1. Zn2SnO4 (P4122) with 6.25% Ta substitution for Zn (1.5×10²¹ cm⁻³), neutral dopants periodically arranged on sites of symmetry 1 with 6-fold oxygen coordination, undoped lattice constants from r2SCAN, SOC omitted: HSE06 on r2SCAN geometries (remark: not checked against measurements; the conduction band edge is ill-defined) dopant-induced energy shift of the lowest level arising from conduction-band-edge splitting in the majority-spin channel -1.278 eV, spectral weight of the lowest-energy component of the split conduction band edge Ec for majority-spin electrons 39 %, shift of the second-lowest majority-spin component of the split CBM relative to the undoped CBM 0.585 eV, share of spectral weight in the second-lowest sublevel of the split CBM, majority spin 54 %
2. Tl-doped AlN (P63mc, 2.78% of Al sites substituted, 1.3×10²¹ cm⁻³), non-SOC calculation, ordered array of neutral impurities, host at its undoped r2SCAN lattice constants: r2SCAN (remark: not checked against measurements) dopant-induced shift of the lowest CBM sublevel -0.772 eV, spectral weight of the lowest level of the split conduction band edge 54 %, ΔE of the second-lowest split CBM level (doped minus undoped) 0.488 eV, unfolded spectral weight of the second-lowest component of the split conduction band minimum 44 %
3. Ge (Fd-3m) with Be on 0.781% of the Ge sites (3.4×10²⁰ cm⁻³), periodic array of neutral dopants, at the undoped r2SCAN lattice, no spin-orbit coupling, conduction band edge taken at L: LAK on r2SCAN geometries (remark: not checked against measurements) dopant-induced shift of the lowest CBM sublevel 0.035 eV, spectral weight of the lowest level of the split conduction band edge 88 %, ΔE of the second-lowest split CBM level (doped minus undoped) 0.115 eV, unfolded spectral weight of the second-lowest component of the split conduction band minimum 10 %
4. GaAlAs2 (space group P-4m2) with 6.25% of the As atoms replaced by Te (1.4×10²¹ cm⁻³), non-SOC calculation, ordered alloy host at its undoped r2SCAN lattice constants, periodic neutral impurity array: r2SCAN (remark: not checked against measurements) dopant-induced shift of the lowest CBM sublevel -0.085 eV, spectral weight of the lowest level of the split conduction band edge 50 %, ΔE of the second-lowest split CBM level (doped minus undoped) -0.045 eV, unfolded spectral weight of the second-lowest component of the split conduction band minimum 49 %
5. heavily doped SiGe (F-43m) with 1.56% substitution of Si by V ([V] = 3.7×10²⁰ cm⁻³), non-SOC calculation, ordered alloy host at its undoped r2SCAN lattice constants, periodic neutral impurity array: TASK on r2SCAN geometries (remark: not checked against measurements) dopant-induced energy shift of the lowest level arising from conduction-band-edge splitting in the majority-spin channel -0.010 eV, spectral weight of the lowest-energy component of the split conduction band edge Ec for majority-spin electrons 69 %, shift of the second-lowest majority-spin component of the split CBM relative to the undoped CBM 0.129 eV, share of spectral weight in the second-lowest sublevel of the split CBM, majority spin 13 %, change on doping of the energy of the third-lowest level split off the conduction band edge, majority-spin channel 0.239 eV, majority-spin spectral weight of the third-lowest level of the split bottom of the conduction band 13 %
6. diamond-structure Si (Fd-3m) in which S replaces 0.781% of the atoms (N_S = 3.9×10²⁰ cm⁻³), non-SOC calculation, ordered array of neutral impurities, host at its undoped r2SCAN lattice constants: LAK on r2SCAN geometries (remark: not checked against measurements; its carriers are neither clearly free nor bound; the conduction band edge is ill-defined) dopant-induced shift of the lowest CBM sublevel -0.219 eV, spectral weight of the lowest level of the split conduction band edge 41 %, ΔE of the second-lowest split CBM level (doped minus undoped) 0.027 eV, unfolded spectral weight of the second-lowest component of the split conduction band minimum 32 %, doping-induced conduction band edge shift ΔEc for the third split level from the bottom 0.188 eV, share of spectral weight in the third-lowest sublevel of the split CBM 26 %
7. Se-substituted AlSb (F-43m, Sb-site dopant fraction 6.25%, dopant concentration 1.1×10²¹ cm⁻³), ordered neutral dopants, r2SCAN+rVV10 lattice parameters of the pristine host, spin-orbit coupling neglected: TASK on r2SCAN geometries (remark: not checked against measurements) dopant-induced shift of the lowest CBM sublevel -0.186 eV, spectral weight of the lowest level of the split conduction band edge 63 %, ΔE of the second-lowest split CBM level (doped minus undoped) 0.066 eV, unfolded spectral weight of the second-lowest component of the split conduction band minimum 31 %
8. Se-substituted SiGe (F-43m, Ge-site dopant fraction 6.25%, dopant concentration 1.5×10²¹ cm⁻³), non-SOC calculation, ordered alloy host at its undoped r2SCAN lattice constants, periodic neutral impurity array: HSE06 on r2SCAN geometries (remark: not checked against measurements; its carriers are neither clearly free nor bound; the conduction band edge is ill-defined) dopant-induced shift of the lowest CBM sublevel -0.464 eV, spectral weight of the lowest level of the split conduction band edge 58 %, ΔE of the second-lowest split CBM level (doped minus undoped) 0.220 eV, unfolded spectral weight of the second-lowest component of the split conduction band minimum 36 %